Calculated properties

[MS-PBEl] Al3Cu3Ni2 [P-62m, hexagonal], neutral Cu-site vacancy, 24-atom simulation cell, with respect to the elemental phases (remark: doubtful: it includes the strain energy of another functional's geometry): E_f = 1.13 eV
[r²SCAN] Hf6ZrCN6 [R3m], neutral C-on-N antisite (site 2 of 6), 56-atom cell, from the pure elements: E_f = 0.97 eV
[GGA-PBEsol] Al3Pt2Y [P-3m1, trigonal], neutral Y-on-Pt antisite defect, 54-atom simulation cell, with respect to the elemental phases: E_f = 3.20 eV
[PET-OMat-S (machine-learned potential)] SnPd5Y [P4/mmm, tetragonal], neutral Y-on-Sn antisite defect, 28-atom simulation cell, with respect to the elemental phases: E_f = 0.32 eV
[GGA-PBEsol] Bi3InTe4 [I4/mmm, tetragonal], neutral Te-site vacancy (next to 4 Bi and 2 In), 40-atom simulation cell, with respect to the elemental phases: E_f = 0.56 eV
[GGA-PBEsol] TiTa2O6 [P42/mnm, tetragonal], neutral Ta-on-Ti antisite defect, 36-atom simulation cell, with respect to the elemental phases (remark: doubtful): E_f = 1.41 eV
[SevenNet-0 (machine-learned potential)] NbAuAl2 [P4/mmm], neutral Al-on-Nb antisite, 32-atom cell, from the pure elements: E_f = 1.08 eV
[MACE-MPA-0+D3(BJ) (machine-learned potential)] LaPO4 [P6222, hexagonal], neutral P self-interstitial, 36-atom simulation cell, with respect to the elemental phases: E_f = 2.91 eV
[MACE-MPA-0 (machine-learned potential)] NbTaO5 [Cc, monoclinic], neutral O-site vacancy (site 5 of 5), 28-atom simulation cell, with respect to the elemental phases: E_f = 4.06 eV
[HSE] YLaAsSb [R3m, rhombohedral], neutral As-on-Sb antisite defect, 28-atom simulation cell, with respect to the elemental phases (remark: doubtful: it includes the strain energy of another functional's geometry): E_f = -0.56 eV
[r²SCAN] Pb2UTeO8 [P21/c, monoclinic], neutral O-site vacancy (site 4 of 4), 24-atom simulation cell, with respect to the elemental phases: E_f = 1.87 eV
[revTPSS] Sn2ZrHfS8 [C2/m, monoclinic], neutral S-site vacancy (next to 2 Sn and 1 Zr), 24-atom simulation cell, with respect to the elemental phases (remark: doubtful: it includes the strain energy of another functional's geometry): E_f = 1.39 eV
[PET-OMat-S (machine-learned potential)] NiCsC2N2Br [I4/mmm, tetragonal], neutral Ni-on-Br antisite defect, 28-atom simulation cell, with respect to the elemental phases: E_f = 4.67 eV
[AM05] RuCu3Al8 [Pm-3m], neutral Al-on-Cu antisite, 24-atom cell, from the pure elements (remark: doubtful: it includes the strain energy of another functional's geometry): E_f = 0.92 eV
[HSE] Sn3Pb4S5Se2 [Cm, monoclinic], neutral Pb-on-Sn antisite defect (site 1 of 3), 42-atom simulation cell, with respect to the elemental phases: E_f = -0.44 eV
[r2SCAN+rVV10] CrMoTa4 [P4/mmm, tetragonal], neutral Ta-on-Cr antisite defect, 24-atom simulation cell, with respect to the elemental phases: E_f = 0.19 eV
[SevenNet-l3i5 (machine-learned potential)] ordered In0.8Ga0.2P [I-4, tetragonal], neutral In-site vacancy, 30-atom simulation cell, with respect to the elemental phases: E_f = 2.99 eV
[r²SCAN] Al2S3 [R-3], neutral S vacancy, 70-atom cell, Al-rich: E_f = 2.10 eV
[PET-OMat-S (machine-learned potential)] MoTiC [R3m, rhombohedral], neutral C-site vacancy (site 2 of 2), 24-atom simulation cell, with respect to the elemental phases: E_f = 2.06 eV
[r²SCAN] Al8Cu2IrRu [P422, tetragonal], neutral Ir-site vacancy, 48-atom simulation cell, with respect to the elemental phases: E_f = 2.59 eV
[r2SCAN+D3(BJ)] AuRh2La5 [Fmmm, orthorhombic], neutral Rh-site vacancy (site 1 of 2), 32-atom simulation cell, with respect to the elemental phases: E_f = 2.32 eV
[SG4] KAsS3 [P21, monoclinic], neutral K-site vacancy, 30-atom simulation cell, with respect to the elemental phases: E_f = 3.34 eV
[mBEEF] YbNi4Au [F-43m], neutral Yb vacancy, 24-atom cell, from the pure elements (remark: doubtful: it includes the strain energy of another functional's geometry): E_f = 3.71 eV
[HSE] InAu2Zr3 [P4/mmm, tetragonal], neutral In-site vacancy, 24-atom simulation cell, with respect to the elemental phases (remark: doubtful: it includes the strain energy of another functional's geometry): E_f = 3.04 eV